- In2Ca2SrAs4 in C2/m, no. 12: MS1 (remark: doubtful: it includes the strain energy of another functional's geometry) energy of mixing from Sr3In2As4 and Ca3In2As4 in the C2/m structure 6.074 meV/atom